Computed values

formula & space group & case & theory & energy of formation [eV] \\
\hline
tetragonal MgMnSi & P4/nmm & neutral missing Mg atom, relative to the pure elements, supercell of 24 atoms & SevenNet-0 (machine-learned potential) & 1.3 \\